According to HSE12s, Pb3MoO6 (#12) (-3% biaxial strain in the (001) plane) has a computed Eg^dir of 2.155 eV and a median ħω of optical transitions of 5.872 eV. According to HSE06, MgCd3Zn2S6 (Cm) has a computed Eg^dir of 2.704 eV. According to PBEsol+D3(BJ), SiC2N4 (#224) has a computed Eg^dir of 4.231 eV. At the M08-SO level, InGaPAs (#25) shows a computed Eg^dir of 2.702 eV. At the r2SCANh level, GaAl2Sb3 (#186) shows a computed Eg^dir of 1.244 eV. According to PBEsol, Ge2SnSiO8 (#47) (+1% uniaxial strain along [001]) has a computed Eg^dir of 1.431 eV. According to evGW0@r2SCAN, Fe2As2N3Br3 (#1) has a computed Eg^dir of 1.355 eV. According to r2SCAN, Cs2InBiI6 (#148) has a computed Eg^dir of 0.915 eV. According to B1WC, LiSb3O4Cl2 (#38) has a computed Eg^dir of 3.478 eV. At the r2SCAN+D3(BJ) level, AuAsS (#29) (+3% biaxial strain in the (001) plane) shows a computed Eg^dir of 0.982 eV. At the HSE06 level, FrK2AgAu2As2 (#12) shows a computed Eg^dir of 1.509 eV and a median ħω of optical transitions of 4.071 eV. According to sX-LDA, ordered AlP0.5As0.5 (#166) has a computed Eg^dir of 0.896 eV.